At the r²SCAN+rVV10 with HSE06 band edges level, the C_O defect in paralaurionite (lead chloride hydroxide) (Δμ at the growth limit of lowest defect ΔHf) shows a formation energy with the Fermi level at midgap of 5.47 eV.
At the r²SCAN with HSE06 band edges level, the V_Ba defect in barium magnesium carbonate (BaMg(CO3)2) [R-3c] (Δμ at the growth limit of lowest defect ΔHf) (remark: further charges may be stable) shows a formation energy with the Fermi level at midgap of -0.22 eV.
At the r²SCAN with HSE06 band edges level, Sn vacancy in PtSnSe [Pca21] (in the growth that favours it most) shows a formation energy with the Fermi level at midgap of 1.69 eV.
At the r²SCAN with HSE06 band edges level, the Al_Be defect in BeCdGe2P4 [I-4] (Δμ at the growth limit of lowest defect ΔHf) (remark: further charges may be stable) shows a formation energy with the Fermi level at midgap of 0.03 eV.
According to r²SCAN with HSE06 band edges, P on S's site in PtS [P42/m] (in the growth that favours it most) has a formation energy with the Fermi level at midgap of 0.75 eV.
According to r²SCAN+rVV10 with HSE06 band edges, the S_i defect in NdS2Tl [R-3m] (Δμ at the growth limit of lowest defect ΔHf) (remark: further charges may be stable) has a formation energy with the Fermi level at midgap of 1.34 eV.
At the r²SCAN+rVV10 with HSE06 band edges level, the S_Se defect in Ge2Se5Sr2 [P2_1/c] (4e (0.32, 0.51, 0.29), under optimal growth conditions for forming this defect) (remark: further charges may be stable) shows a formation energy with the Fermi level at midgap of 0.00 eV.
According to r²SCAN+rVV10 with HSE06 band edges, the Zr_Er defect in double perovskite Cl6Cs2ErNa (Δμ at the growth limit of lowest defect ΔHf) has a formation energy with the Fermi level at midgap of -0.63 eV.
According to r²SCAN with HSE06 band edges, the Sb_Ge defect in half-Heusler GePtTi (Δμ at the growth limit of lowest defect ΔHf) (remark: further charges may be stable) has a formation energy with the Fermi level at midgap of 0.09 eV.
According to r²SCAN with HSE06 band edges, the V_Ba defect in Ba4O10Sn3 [I4/mmm] (4e (0, 0, 0.3), under optimal growth conditions for forming this defect) (remark: further charges may be stable) has a formation energy with the Fermi level at midgap of 3.01 eV.
According to r²SCAN+rVV10 with HSE06 band edges, the O_Sb defect in ordered In0.5Al0.5Sb [I-42d] (Δμ at the growth limit of lowest defect ΔHf) (remark: further charges may be stable) has a formation energy with the Fermi level at midgap of 2.74 eV.
According to r²SCAN with HSE06 band edges, Y vacancy in Y4Hf3O12 [P-1] (site 2i at 0.11 0.13 0.4, in the growth that favours it most) has a formation energy with the Fermi level at midgap of 1.31 eV.